Calculated properties

C2H4 on the mixed aluminum/scandium-terminated Al3Sc (111) surface was studied in rev-vdW-DF2, where its d_min(C–Al), adsorbate C to surface Al equals 2.14 Å, its d_min(C–Sc), adsorbate C to surface Sc equals 2.32 Å, its d_min(H–Sc), adsorbate H to surface Sc equals 2.24 Å, its longest C-H bond length in the adsorbate equals 1.12 Å and its d_C–C of the adsorbed species equals 1.53 Å.
CH3C(CH2)CH2 adsorbed on Al-terminated RuAl(100) precovered with 1.9 tmm per nm² (1.07 nm² cell, tmm: trimethylenemethane) was studied in rev-vdW-DF2, where its d_min(C–Al), adsorbate C to surface Al equals 2.19 Å and its largest C-C bond length inside the adsorbate equals 1.50 Å.
Within rev-vdW-DF2, CH2CHN on the mixed aluminum/nickel-terminated NiAl (110) surface is found to have a d_min(C–Al), adsorbate C to surface Al of 2.05 Å, a d_min(C–Ni), adsorbate C to surface Ni of 2.20 Å, a d_min(N–Al), adsorbate N to surface Al of 1.86 Å, a d_min(N–Ni), adsorbate N to surface Ni of 1.96 Å, a C–H bond length in the adsorbate of 1.10 Å and a d_C–C of the adsorbed species of 1.48 Å.
CHCHC adsorbed on Al-terminated Al3Ti(110) was studied in rev-vdW-DF2, where its d_min(C–Al), adsorbate C to surface Al equals 1.94 Å, its d_min(C–Ti), adsorbate C to surface Ti equals 2.20 Å, its largest C-C bond length inside the adsorbate equals 1.44 Å and its longest C-H bond length in the adsorbate equals 1.12 Å.
CH3CHCHN(CH3)CH3 on Al-terminated θ-CuAl2(001) was studied in rev-vdW-DF2, where its d_min(C–Al), adsorbate C to surface Al equals 2.02 Å, its d_min(N–Al), adsorbate N to surface Al equals 2.08 Å, its largest C-C bond length inside the adsorbate equals 1.54 Å and its longest C-N bond length in the adsorbate equals 1.53 Å.
Within rev-vdW-DF2, CH2NH adsorbate on Al-terminated γ-TiAl (110) is found to have a d_min(C–Al), adsorbate C to surface Al of 2.17 Å, a d_min(C–Ti), adsorbate C to surface Ti of 2.40 Å, a d_min(H–Ti), adsorbate H to surface Ti of 2.04 Å, a d_min(N–Al), adsorbate N to surface Al of 1.92 Å, a d_min(N–Ti), adsorbate N to surface Ti of 2.18 Å and a longest C-H bond length in the adsorbate of 1.15 Å.